an isolated pair of neutral Mg and Sn atoms, lowest electronic state found, classical scattering by the repulsive part of the potential, by centre-of-mass energy / scalar-relativistic CCSD(T) (remark: not checked against measurements; less sure, as one determinant describes the pair poorly) / momentum-transport cross section for collisions at 300 eV: 2.27 Å² / momentum-transport cross section for collisions at 1000 eV: 1.12 Å² / momentum-transport cross section for collisions at 3000 eV: 0.530 Å²
an isolated pair of neutral Si and In atoms, lowest electronic state found, classical scattering by the repulsive part of the potential, by centre-of-mass energy / scalar-relativistic ωB97M-V (remark: not checked against measurements) / momentum-transport cross section for collisions at 100 eV: 3.83 Å² / momentum-transport cross section for collisions at 300 eV: 2.34 Å² / momentum-transport cross section for collisions at 1000 eV: 1.21 Å² / momentum-transport cross section for collisions at 3000 eV: 0.576 Å²
isolated neutral Ge–Sr atom pair, lowest electronic state found, classical scattering by the repulsive part of the potential, by centre-of-mass energy / scalar-relativistic CCSD(T) (remark: not checked against measurements) / momentum-transport cross section for collisions at 100 eV: 4.45 Å² / momentum-transport cross section for collisions at 300 eV: 2.67 Å² / momentum-transport cross section for collisions at 1000 eV: 1.43 Å² / momentum-transport cross section for collisions at 3000 eV: 0.758 Å²
isolated neutral Be–K atom pair, lowest electronic state found, classical scattering by the repulsive part of the potential, by centre-of-mass energy / scalar-relativistic CCSD(T) (remark: not checked against measurements) / momentum-transport cross section for collisions at 100 eV: 2.01 Å² / momentum-transport cross section for collisions at 300 eV: 0.922 Å² / momentum-transport cross section for collisions at 1000 eV: 0.349 Å² / momentum-transport cross section for collisions at 3000 eV: 0.123 Å²
isolated neutral K–Rb atom pair, lowest electronic state found, classical scattering by the repulsive part of the potential, by centre-of-mass energy / scalar-relativistic CCSD(T) (remark: not checked against measurements) / momentum-transport cross section for collisions at 100 eV: 4.64 Å² / momentum-transport cross section for collisions at 300 eV: 2.59 Å² / momentum-transport cross section for collisions at 1000 eV: 1.22 Å²
isolated neutral Nb–W atom pair, lowest electronic state found, classical scattering by the repulsive part of the potential, by centre-of-mass energy / scalar-relativistic r²SCAN (remark: not checked against measurements) / momentum-transport cross section for collisions at 100 eV: 4.65 Å² / momentum-transport cross section for collisions at 300 eV: 3.18 Å² / momentum-transport cross section for collisions at 1000 eV: 1.89 Å² / momentum-transport cross section for collisions at 3000 eV: 1.06 Å²
isolated neutral Cl–Xe atom pair, lowest electronic state found, classical scattering by the repulsive part of the potential, by centre-of-mass energy / scalar-relativistic LDA (remark: not checked against measurements) / momentum-transport cross section for collisions at 100 eV: 4.83 Å² / momentum-transport cross section for collisions at 300 eV: 2.86 Å² / momentum-transport cross section for collisions at 1000 eV: 1.40 Å² / momentum-transport cross section for collisions at 3000 eV: 0.674 Å²
isolated neutral Cd–Pt atom pair, lowest electronic state found, classical scattering by the repulsive part of the potential, by centre-of-mass energy / scalar-relativistic ωB97M-V (remark: not checked against measurements) / momentum-transport cross section for collisions at 100 eV: 5.58 Å² / momentum-transport cross section for collisions at 300 eV: 3.65 Å² / momentum-transport cross section for collisions at 1000 eV: 2.11 Å² / momentum-transport cross section for collisions at 3000 eV: 1.19 Å²
isolated neutral F–As atom pair, lowest electronic state found, classical scattering by the repulsive part of the potential, by centre-of-mass energy / scalar-relativistic CCSD(T) (remark: not checked against measurements) / momentum-transport cross section for collisions at 100 eV: 2.56 Å² / momentum-transport cross section for collisions at 300 eV: 1.56 Å² / momentum-transport cross section for collisions at 1000 eV: 0.733 Å²
an isolated pair of neutral Br and Lu atoms, lowest electronic state found, classical scattering by the repulsive part of the potential, by centre-of-mass energy / scalar-relativistic PBE0 (remark: not checked against measurements) / momentum-transport cross section for collisions at 100 eV: 4.93 Å² / momentum-transport cross section for collisions at 300 eV: 3.10 Å² / momentum-transport cross section for collisions at 1000 eV: 1.72 Å² / momentum-transport cross section for collisions at 3000 eV: 0.963 Å²
isolated neutral H–Cr atom pair, lowest electronic state found, classical scattering by the repulsive part of the potential, by centre-of-mass energy / scalar-relativistic LDA (remark: not checked against measurements) / momentum-transport cross section for collisions at 100 eV: 0.777 Å² / momentum-transport cross section for collisions at 300 eV: 0.354 Å² / momentum-transport cross section for collisions at 1000 eV: 0.116 Å² / momentum-transport cross section for collisions at 3000 eV: 0.0322 Å²
an isolated pair of neutral O and K atoms, lowest electronic state found, classical scattering by the repulsive part of the potential, by centre-of-mass energy / scalar-relativistic ωB97M-V (remark: not checked against measurements) / momentum-transport cross section for collisions at 100 eV: 2.07 Å² / momentum-transport cross section for collisions at 300 eV: 1.22 Å² / momentum-transport cross section for collisions at 1000 eV: 0.547 Å² / momentum-transport cross section for collisions at 3000 eV: 0.216 Å²
isolated neutral K–Fe atom pair, lowest electronic state found, classical scattering by the repulsive part of the potential, by centre-of-mass energy / scalar-relativistic LDA (remark: not checked against measurements) / momentum-transport cross section for collisions at 100 eV: 3.00 Å² / momentum-transport cross section for collisions at 300 eV: 1.79 Å² / momentum-transport cross section for collisions at 1000 eV: 0.961 Å² / momentum-transport cross section for collisions at 3000 eV: 0.459 Å²
isolated neutral K–Xe atom pair, lowest electronic state found, classical scattering by the repulsive part of the potential, by centre-of-mass energy / scalar-relativistic Hartree-Fock (remark: not checked against measurements) / momentum-transport cross section for collisions at 100 eV: 5.54 Å² / momentum-transport cross section for collisions at 300 eV: 3.10 Å² / momentum-transport cross section for collisions at 1000 eV: 1.48 Å² / momentum-transport cross section for collisions at 3000 eV: 0.721 Å²
isolated neutral Na–Rb atom pair, lowest electronic state found, classical scattering by the repulsive part of the potential, by centre-of-mass energy / scalar-relativistic r²SCAN (remark: not checked against measurements) / momentum-transport cross section for collisions at 100 eV: 3.43 Å² / momentum-transport cross section for collisions at 300 eV: 1.88 Å² / momentum-transport cross section for collisions at 1000 eV: 0.924 Å² / momentum-transport cross section for collisions at 3000 eV: 0.416 Å²
isolated neutral Ar–Cu atom pair, lowest electronic state found, classical scattering by the repulsive part of the potential, by centre-of-mass energy / scalar-relativistic ωB97M-V (remark: not checked against measurements) / momentum-transport cross section for collisions at 100 eV: 3.16 Å² / momentum-transport cross section for collisions at 300 eV: 1.86 Å² / momentum-transport cross section for collisions at 1000 eV: 0.988 Å² / momentum-transport cross section for collisions at 3000 eV: 0.476 Å²
an isolated pair of neutral Si and Ca atoms, lowest electronic state found, classical scattering by the repulsive part of the potential, by centre-of-mass energy / scalar-relativistic CCSD(T) (remark: not checked against measurements) / momentum-transport cross section for collisions at 100 eV: 3.36 Å² / momentum-transport cross section for collisions at 300 eV: 1.85 Å² / momentum-transport cross section for collisions at 1000 eV: 0.791 Å² / momentum-transport cross section for collisions at 3000 eV: 0.344 Å²
an isolated pair of neutral Ar and La atoms, lowest electronic state found, classical scattering by the repulsive part of the potential, by centre-of-mass energy / scalar-relativistic r²SCAN (remark: not checked against measurements) / momentum-transport cross section for collisions at 100 eV: 4.93 Å² / momentum-transport cross section for collisions at 300 eV: 2.90 Å² / momentum-transport cross section for collisions at 1000 eV: 1.43 Å² / momentum-transport cross section for collisions at 3000 eV: 0.702 Å²
isolated neutral Ar–Sr atom pair, lowest electronic state found, classical scattering by the repulsive part of the potential, by centre-of-mass energy / scalar-relativistic LDA (remark: not checked against measurements) / momentum-transport cross section for collisions at 100 eV: 4.43 Å² / momentum-transport cross section for collisions at 300 eV: 2.53 Å² / momentum-transport cross section for collisions at 1000 eV: 1.20 Å² / momentum-transport cross section for collisions at 3000 eV: 0.576 Å²
isolated neutral Ti–Pd atom pair, lowest electronic state found, classical scattering by the repulsive part of the potential, by centre-of-mass energy / scalar-relativistic CCSD(T) (remark: not checked against measurements) / momentum-transport cross section for collisions at 100 eV: 3.81 Å² / momentum-transport cross section for collisions at 300 eV: 2.42 Å² / momentum-transport cross section for collisions at 1000 eV: 1.36 Å² / momentum-transport cross section for collisions at 3000 eV: 0.702 Å²
an isolated pair of neutral V and Ni atoms, lowest electronic state found, classical scattering by the repulsive part of the potential, by centre-of-mass energy / scalar-relativistic ωB97M-V (remark: not checked against measurements) / momentum-transport cross section for collisions at 100 eV: 3.00 Å² / momentum-transport cross section for collisions at 300 eV: 1.87 Å² / momentum-transport cross section for collisions at 1000 eV: 1.01 Å² / momentum-transport cross section for collisions at 3000 eV: 0.531 Å²
isolated neutral Na–Pb atom pair, lowest electronic state found, classical scattering by the repulsive part of the potential, by centre-of-mass energy / scalar-relativistic MP2 (remark: not checked against measurements) / momentum-transport cross section for collisions at 100 eV: 3.97 Å² / momentum-transport cross section for collisions at 300 eV: 2.41 Å² / momentum-transport cross section for collisions at 1000 eV: 1.22 Å² / momentum-transport cross section for collisions at 3000 eV: 0.606 Å²
isolated neutral Ti–Cr atom pair, lowest electronic state found, classical scattering by the repulsive part of the potential, by centre-of-mass energy / scalar-relativistic MP2 (remark: not checked against measurements; less sure, as one determinant describes the pair poorly; far from CCSD(T), as second order isn't enough) / momentum-transport cross section for collisions at 100 eV: 2.80 Å² / momentum-transport cross section for collisions at 300 eV: 1.78 Å² / momentum-transport cross section for collisions at 1000 eV: 0.981 Å² / momentum-transport cross section for collisions at 3000 eV: 0.478 Å²
isolated neutral Fe–W atom pair, lowest electronic state found, classical scattering by the repulsive part of the potential, by centre-of-mass energy / scalar-relativistic CCSD(T) (remark: not checked against measurements; a point of its curve is missing; less sure, as one determinant describes the pair poorly) / momentum-transport cross section for collisions at 100 eV: 3.83 Å² / momentum-transport cross section for collisions at 300 eV: 2.57 Å² / momentum-transport cross section for collisions at 1000 eV: 1.53 Å² / momentum-transport cross section for collisions at 3000 eV: 0.853 Å²